First-principles data

amorphous InGaZnO4 (cooled at 270 K/ps), O atom (of a hydroxyl; neighbours Zn at 2.04 Å (which has 5 O), In at 2.22 Å (6 O); H at 0.972 Å; 0.97 Å from the defect) at interstitial H (charge +1; as a hydroxyl; nearest metals Zn at 2.5 Å, Ga at 2.6 Å, In at 2.6 Å, Zn at 2.9 Å and In at 3.1 Å) by r²SCAN ΔSCF (remark: a learned potential made the glass; without the cell's charged background, about 0.2 eV higher per unit of positive charge) => core-electron binding energy shift ΔCEBE of O 1s from the O mean in the defect-free film 0.85 eV